DFT results

## ZrTiSi (space group I4/mmm), (001) surface, 14.7 Å film
DFT-r2SCAN results
surface formation energy: 1.82 J m-2

## CaYCu2Ga4 (space group Amm2), (110) surface, 5.3 Å film
DFT-r2SCAN results
surface formation energy: 1.29 J m-2

## (100) AlZnAu2La surface (space group I-4m2, #119), slab thickness = 8.4 Å
DFT-HSE06 results
remark: doubtful: it includes the strain energy of another functional's geometry
surface formation energy: 1.13 J m-2

## (110) AgRh2Si surface (space group P4/mmm, #123), slab thickness = 4.0 Å
r2SCAN+SOC results
remark: doubtful: it includes the strain energy of another functional's geometry
surface formation energy: 1.69 J m-2

## (100) In2Ag4Au3 surface (space group C2/m, #12), slab thickness = 8.8 Å
DFT-HSE06 results
remark: doubtful: it includes the strain energy of another functional's geometry
surface formation energy: 0.88 J m-2

## (100) NiTiBaAs2 surface (space group I-4m2, #119), slab thickness = 6.0 Å
DFT-r2SCAN results
surface formation energy: 1.23 J m-2

## (001) Ag2TeO3 surface (space group P2_1/c, #14), slab thickness = 10.8 Å
DFT-PBEsol results
surface formation energy: 0.42 J m-2

## (100) Bi2SnAu surface (space group Pmmn, #59), slab thickness = 3.9 Å
PET-OMat-S (machine-learned potential) results
surface formation energy: 0.32 J m-2